| Crystal | Space group | Case | Method | Substitution energy [eV] |
|---|---|---|---|---|
| LiSb3O8 | P2_1/c | Zn_Li, substitution level 1/4 | r2SCAN meta-GGA | 1.7 |